monoclinic C₁₅H₉BrCl₂O in #4 | r2SCAN+rVV10 | average Bader volume per C atom 10.4 Å^3 | average Bader volume per H atom 6.2 Å^3 | average Bader volume per O atom 19.0 Å^3 | average Bader volume per Br atom 35.8 Å^3 | average Bader volume per Cl atom 30.4 Å^3
Ba3AlP3 in P21/c | r2SCAN+rVV10 | average Bader volume per Ba atom 28.9 Å^3 | average Bader volume per Al atom 6.8 Å^3 | average Bader volume per P atom 39.6 Å^3
triclinic AgSe in #2 | r²SCAN | average Bader volume per Ag atom 20.7 Å^3 | average Bader volume per Se atom 26.0 Å^3
tetragonal Ga₂AgCa₅ in #140 | r²SCAN | average Bader volume per Ca atom 17.8 Å^3 | average Bader volume per Ag atom 56.1 Å^3 | average Bader volume per Ga atom 45.0 Å^3
monoclinic C₆H₁₅N₃O₁₀P₂ in #4 | r2SCAN+rVV10 | average Bader volume per C atom 8.1 Å^3 | average Bader volume per H atom 3.1 Å^3 | average Bader volume per P atom 2.9 Å^3 | average Bader volume per O atom 17.7 Å^3 | average Bader volume per N atom 13.6 Å^3
triclinic BiSbCl₆ in #1 | r2SCAN+rVV10 | average Bader volume per Bi atom 21.9 Å^3 | average Bader volume per Sb atom 21.5 Å^3 | average Bader volume per Cl atom 31.2 Å^3
Mg6Pd2In in Immm | r²SCAN | average Bader volume per Mg atom 8.5 Å^3 | average Bader volume per Pd atom 41.2 Å^3 | average Bader volume per In atom 48.6 Å^3
trigonal Zr₂YBa₃O₉ in #164 | r²SCAN | average Bader volume per Ba atom 23.7 Å^3 | average Bader volume per Y atom 11.7 Å^3 | average Bader volume per Zr atom 9.8 Å^3 | average Bader volume per O atom 14.7 Å^3